According to vdW-DF-C09, a CoNiSi4(11-20) slab (R-3m) (7.5 Å thick) (remark: doubtful: it includes the strain energy of another functional's geometry) has a surface energy of 1.93 J/m². According to LDA, a Pb3C2Ge(11-20) slab (P3m1) (4.0 Å thick) (remark: doubtful: it includes the strain energy of another functional's geometry) has a surface energy of 0.69 J/m². At the PET-OMAD-S (machine-learned potential) level, a Mg2ZnO3(1 0 0) slab (C2/m) (6.4 Å thick) shows a surface energy of 0.86 J/m². According to CHGNet 0.3.0 (machine-learned potential), a B27 TiSi(1 0 0) slab (6.5 Å thick) has a surface energy of 1.59 J/m². According to MACE-MPA-0 (machine-learned potential), the (0 0 1) surface of argutite (GeO2) (7.2 Å thick) has a surface energy of 1.96 J/m². At the GGA-PBEsol level, the (100) surface of rutile-type ZrO2 (P42/mnm) (7.4 Å film) shows a surface energy of 1.32 J/m². Measurements on ZrO2 (monoclinic, P21/c) find a mean surface energy of 1.9 J/m² (surface enthalpy, derived from experimental data). According to PET-OMat-S (machine-learned potential), a Li4Cu2AgAl(11-20) slab (R-3m) (6.4 Å thick) has a surface energy of 0.74 J/m². According to PET-MAD-S 1.6 (machine-learned potential), an ordered Hf0.5Ti0.5Si(0 1 0) slab (Pmc21) (5.1 Å thick) has a surface energy of 2.46 J/m². According to GGA-PBEsol, a Ni3N(11-20) slab (P6322) (6.9 Å thick) (remark: doubtful: it includes the strain energy of another functional's geometry) has a surface energy of 2.35 J/m². According to PET-OMat-S (machine-learned potential), an ordered InAs0.5Sb0.5(11-20) slab (P3m1) (9.0 Å thick) has a surface energy of 0.32 J/m². According to r²SCAN, a GeTiO4(1 0 0) slab (P-421m) (4.6 Å thick) has a surface energy of 0.98 J/m². According to MACE-MPA-0 (machine-learned potential), a monoclinic NiWO4(0 0 1) slab (7.4 Å thick) has a surface energy of 1.31 J/m². According to LDA, an α-cristobalite-like CO2(1 0 0) slab (8.0 Å thick) has a surface energy of 0.56 J/m². At the WC level, a WN(10-10) slab (P63mc) (10.0 Å thick) (remark: doubtful: it includes the strain energy of another functional's geometry) shows a surface energy of 1.42 J/m². According to r2SCAN+D4, a Li4CaMgSi2(11-20) slab (R3m) (4.5 Å thick) (remark: doubtful: it includes the strain energy of another functional's geometry) has a surface energy of 0.73 J/m². According to revPBE, a CsCl-type ScAg(1 1 0) slab (4.8 Å thick) (remark: doubtful: it includes the strain energy of another functional's geometry) has a surface energy of 1.03 J/m². According to SevenNet-0 (machine-learned potential), an IrPdSi2(1 0 0) slab (Pmn21) (3.5 Å thick) has a surface energy of 1.16 J/m². At the r²SCAN level, a ReGe2(1 0 0) slab (C2/m) (16.0 Å thick) shows a surface energy of 1.70 J/m². According to GGA-PBE, an ordered W0.5Mo0.5(0 1 0) slab (Cmmm) (6.7 Å thick) has a surface energy of 3.13 J/m². According to PET-OMat-S (machine-learned potential), a CsSc3Au2Te6(1 1 0) slab (C2/m) (12.0 Å thick) has a surface energy of 0.24 J/m². According to PET-OMAD-S (machine-learned potential), a PbSnSeTe(11-20) slab (R3m) (4.4 Å thick) has a surface energy of 0.24 J/m². According to MACE-MPA-0 (machine-learned potential), a CoAl(1 0 0) slab (Pmmn) (6.7 Å thick) has a surface energy of 1.84 J/m². At the GGA-PBEsol level, an InAlO3(11-20) slab (R3m) (9.7 Å thick) shows a surface energy of 1.39 J/m². At the GGA-PBEsol level, the (010) surface of SrCaSi (Pnma) (9.8 Å film) shows a surface energy of 0.79 J/m². At the PET-OMAD-S (machine-learned potential) level, a CdBeSeTe(11-20) slab (P3m1) (8.3 Å thick) shows a surface energy of 0.31 J/m². According to PET-OMat-S (machine-learned potential), an ordered MgSe0.25Te0.75(0 1 0) slab (Cm) (6.8 Å thick) has a surface energy of 0.31 J/m². According to r²SCAN, a tetragonal WO3(1 0 0) slab (P4/ncc) (10.5 Å thick) (remark: doubtful: it includes the strain energy of another functional's geometry) has a surface energy of 0.93 J/m². At the GGA-PBE level, a LiPt2Sn(10-10) slab (P63/mmc) (7.8 Å thick) shows a surface energy of 1.10 J/m². According to PBE+D3, a H4NBr(1 1 0) slab (P-43m) (11.2 Å thick) has a surface energy of 0.31 J/m². According to LDA, a FeB-type HfSi(1 0 0) slab (10.3 Å thick) (remark: doubtful: it includes the strain energy of another functional's geometry) has a surface energy of 2.88 J/m². At the GGA-PBEsol level, a fcc Yb(0 0 1) slab (5.4 Å thick) (remark: doubtful: it includes the strain energy of another functional's geometry) shows a surface energy of 0.61 J/m². According to r2SCAN+D3(BJ)-ATM, a Cu2GeSe3(0 1 0) slab (Cc) (11.9 Å thick) (remark: doubtful: it includes the strain energy of another functional's geometry) has a surface energy of 0.53 J/m².